Simulation summary

Formula  Symmetry  System  Functional  Remark  Result
Co3CuAl2  P4mm  -  PBEsol  -  density of states within about 0.2 eV of the Fermi level 0.689 states/eV per atom; spin polarisation near the Fermi level -31.84 %; shear modulus (Hill average) 86.92 GPa; Young's modulus (Hill average) 225.2 GPa; elastic constant C11 254.2 GPa; elastic constant C12 137.6 GPa
ordered Pb2CdSe2.5Te0.5  P-3m1  neutral lead vacancy (V_{Pb}) (site 2 of 2), pure-element reservoirs, 36-atom supercell  PBEsol  -  formation energy 1.86 eV
Mg5Pd6Sn  P2/m  (001) surface plane, film thickness 19.9 Å  HSE03  doubtful: it includes the strain energy of another functional's geometry  surface energy 1.17 J/m2
RbSbS2  P-1  bismuth-for-sulfur substitution (Bi_{S}) (site 1 of 4), 1 of 16 replaced  HSE06  -  computed widest gap near the Fermi level 0.963 eV; computed gap between filled and empty levels 0.963 eV; net spin moment of the cell 1 μB; largest spin moment on one atom 0.440 μB
Pd7SnGe2  I4/mmm  (100) surface plane, film thickness 6.0 Å  r²SCAN  -  work function 4.56 eV
LaY3Ni8  Cm  neutral nickel vacancy (V_{Ni}) (site 3 of 4), pure-element reservoirs, 36-atom supercell  HSE06  doubtful: it includes the strain energy of another functional's geometry  formation energy 1.81 eV
CaZnAs  C2/m  (010) surface plane, film thickness 10.5 Å  HSE12s  -  computed smallest direct gap 1.016 eV
ordered Hg0.75Zn0.25Te  I-42m  (100) surface plane, film thickness 12.8 Å  r²SCAN+D3(BJ)-ATM  doubtful: it includes the strain energy of another functional's geometry  surface energy 0.49 J/m2
ordered Bi2S1.5Se1.5  Pmc2_1  (010) surface plane, film thickness 11.5 Å  BEEF-vdW  -  ionization energy 5.77 eV
SrScHfPt2  I-4m2  (100) surface plane, film thickness 9.1 Å  rev-vdW-DF2  doubtful: it includes the strain energy of another functional's geometry  surface energy 1.45 J/m2
α-SnO  P4/nmm  sheet, 3 layers  rev-vdW-DF2  -  cleavage energy 0.42 J/m2
ZrTi2Sn2Se10  -  neutral tin vacancy (V_{Sn}) in a sheet, 30 atoms per supercell  r²SCAN  doubtful  work function 5.89 eV
IrNiSi  F-43m  gallium-for-silicon substitution (Ga_{Si}), 1 of 8 replaced  SOGGA  -  substitution energy 1.83 eV
IrIn3  Pnma  (100) surface plane, film thickness 3.7 Å  PBEsol  -  work function 3.69 eV
Sc2CuAl  P4/mmm  -  r²SCAN  -  lattice constant a 3.249 Å; lattice constant c 6.913 Å
ScZn2  P63/mmc  -  HSE06  -  formation energy -0.35 eV/atom
rock-salt plutonium monotelluride  -  (110) surface plane, film thickness 4.3 Å  PBEsol  -  mean distance to the nearest neighbour 3.038 Å; distance between the film's outermost nuclei 2.822 Å; shortest distance between two atoms 3.038 Å
BaSrCu3O5  Amm2  -  SevenNet-0 (machine-learned potential)  -  formation energy -1.47 eV/atom
Sb4SSeTe4  -  neutral Te vacancy (site 1 of 4) in a sheet, 20-atom cell, from the pure elements  LDA  doubtful: it includes the strain energy of another functional's geometry  formation energy 1.75 eV
KN2O2SF5  P21/m  -  LDA  -  computed widest gap near the Fermi level 3.141 eV; computed gap between filled and empty levels 3.141 eV
Pt2Pd2Ni5  C2/m  (100) surface, 20.8 Å film  HISS  doubtful: the cells may be in different spin or electronic states, so their differences needn't come from the stated change  net magnetic moment 0.66 μB/atom
AuAsS4  P-1  -  PET-OMat-S+D3(BJ) (machine-learned potential)  -  shear modulus (Hill average) 9.87 GPa; Young's modulus (Hill average) 25.14 GPa; Poisson's ratio (Hill average) 0.273
WAl5  P6_322  rhenium-for-tungsten substitution (Re_{W}), x_Re = 25%  r²SCAN+SOC  -  density of states within about 0.4 eV of the Fermi level 0.198 states/eV per atom
K5AuCl4  C2/m  Ba substituting for K (next to 6 Cl), 1 in 25  PBEsol  doubtful  net spin moment of the cell 0.500 μB; largest spin moment on one atom 0.017 μB